Benchmark for LaHg3 (P63/mmc)

### Density
| source | value | notes |
|---|---|---|
| measured | 12.3 g/cm³ | Ni3Sn type, hexagonal, X-ray density, calculated from measured cell |
| PBE | 11.56 g/cm³ | calculated |
| r2SCAN | 11.85 g/cm³ | calculated |